Computed values

Crystal  Symmetry  Functional  Remark  Result  experiment
TaCuO2I2  Cmcm, orthorhombic  r2SCAN+rVV10  -  atomic volume 21 Å^3/atom  -
NbFeSb  F-43m  DFT (PBE)  -  crystallographic density Dx 8.50 g/cc; atomization energy per atom 5.21 eV/atom  -
Na2MgF4  I4/mmm  r2SCAN0  -  magnetic moment per atom 0.0 μB/atom  -
Tl2Sc3  Immm, orthorhombic  r2SCAN meta-GGA  the magnetic order is undecided  magnetic moment per atom 0.0 μB/atom  -
Be3Mo  R-3m, rhombohedral  DFT (PBE)  -  atomic volume 10 Å^3/atom  -
Ag4Na2S3  C2/m, monoclinic  r2SCAN meta-GGA  -  crystallographic density Dx 5.23 g/cc; energy relative to the most stable decomposition products 32 meV atom⁻¹; atomization energy per atom 3.02 eV/atom  -
RhLi2B  P6_3/mmc, hexagonal  r2SCAN meta-GGA  -  formation energy -0.2 eV/atom  -
RbEuAs2O7  R3  r2SCAN meta-GGA  the magnetic order is undecided  magnetic moment per atom 0.5 μB/atom  -
MoSCl  F-43m, cubic  r2SCAN meta-GGA  -  atomic volume 19 Å^3/atom  -
CuBr  Fddd  rev-vdW-DF2  -  formation energy -0.2 eV/atom  CuBr (sphalerite, F-43m): formation enthalpy -104.6 kJ/mol
Be2NH  Pna2_1, orthorhombic  r2SCAN meta-GGA  -  atomic volume 8 Å^3/atom  -
WPbBa2O6  C2/m, monoclinic  r2SCAN meta-GGA  -  atomic volume 16 Å^3/atom  -
cubic rubidium tin bromide  -  r2SCAN+rVV10  -  crystallographic density Dx 3.87 g/cc; energy relative to the most stable decomposition products 55 meV atom⁻¹; atomization energy per atom 3.01 eV/atom  -
Mn2Li3GeAs  P4mm, tetragonal  r2SCAN meta-GGA  -  energy relative to the most stable decomposition products 48 meV atom⁻¹  -
NiCa2O2Cl2  I4/mmm, tetragonal  r2SCAN+U+rVV10  -  magnetic moment per atom 0.0 μB/atom  -
OsHfSi  F-43m, cubic  DFT-LDA  -  crystallographic density Dx 12.33 g/cc; total DOS at the Fermi energy 1.16 per eV per atom  -